Calculated properties

orthorhombic-I ZrO2 in Pbca, +3% shear strain between [010] and [001] by GW (G0W0 from r2SCAN) → calculated E_gap 5.30 eV [lab value: unstrained ZrO2 (phase not stated): band gap 5.8 eV]
LiAgCrO4 in I-4 by GW (G0W0 from HSE06) → calculated E_gap 4.62 eV
K3In2Br5 in I4/mmm by DFT-HSE06 → calculated E_gap 2.44 eV
In8Sb2AsP3 in Pm by DFT-HSE06 → calculated E_gap 0.00 eV
Cs2SnBrCl3I2 in Amm2 by evGW0@r2SCAN → calculated E_gap 3.73 eV
H5NCl2 in Imm2, +3.6% shear strain between [010] and [001] by DD-RSH-CAM → calculated E_gap 9.14 eV
Ti3Mn2Pd in P4/mmm by DFT-HSE06 → calculated E_gap 0.00 eV
HfZrMoS6 in P312 by vdW-DF-cx → calculated E_gap 0.00 eV
TiZn2Al5 in C2/m, (010) biaxial strain, ε∥ = +2%, ε⊥ = 0 by DFT-HSE06 → calculated E_gap 0.00 eV
GdS2 in P21/c by DFT-HSE06 → calculated E_gap 0.62 eV
IrNiZn6 in Pmm2 by optB86b-vdW → calculated E_gap 0.00 eV
Ru2CuNiAl4 in P4mm by DFT-HSE06 → calculated E_gap 0.00 eV
Cr2OTeCl2 in Pmmn, external pressure of 1 GPa by HSE12 → calculated E_gap 0.00 eV
cubic caesium lead bromide by HSE06@PBE → calculated E_gap 1.95 eV
In4Al2P3Sb2As in R3, -0.75% biaxial strain in the (10-10) plane by PBEsol0 → calculated E_gap 1.11 eV
TaRu2Al6 in Fmmm by rVV10 → calculated E_gap 0.00 eV
NbAl6 in C2/m, under uniaxial strain of +0.8% in the [001] direction by PBEsol+DMFT → calculated E_gap 0.00 eV
ZrPdAuIn in F-43m by HSEsol → calculated E_gap 0.00 eV
BaCa3Rh6Cu2 in R3m, under uniaxial strain of -3.6% in the [0001] direction by DFT-HSE06 → calculated E_gap 0.00 eV
InB3P4 in P-4m2 by DFT-HSE06 → calculated E_gap 0.66 eV
MoW8 in I4/mmm by DFT-r2SCAN → calculated E_gap 0.00 eV
carbon dioxide in Pbcn by DD-RSH-CAM → calculated E_gap 12.50 eV
Tl2MnSiTe4 in I-42m by rSCAN → calculated E_gap 0.88 eV
AGS in R-3m by DFT-HSE06 → calculated E_gap 0.79 eV [lab value: AgGaS2 (I-42d): band gap 2.6 eV]
AgNCO in P21/m by RS-DDH+SOC → calculated E_gap 5.52 eV
BaSrCa2Te8 in P422 by HLE17 → calculated E_gap 0.71 eV
TiPtSe2Te2 in P3m1, under uniaxial strain of +1.5% in the [1-100] direction by r2SCAN+D3(BJ) → calculated E_gap 0.00 eV
Mg2Hg2S3Se in R3m by DFT-PBEsol → calculated E_gap 0.40 eV
Li14Mn2O9 in P-3, +3% biaxial strain in the (0001) plane, other dimensions held by DFT-HSE06 → calculated E_gap 3.70 eV
In2Al5Sb6As in R3m, (0001) in-plane biaxial strain of -3% by PBEsol0 → calculated E_gap 1.33 eV
chromium titanium aluminium carbide in P63/mmc, under +3.38% shear between [11-20] and [0001] by AM05 → calculated E_gap 0.00 eV
Al7Sb5As2 in R3m by r2SCAN0 → calculated E_gap 2.04 eV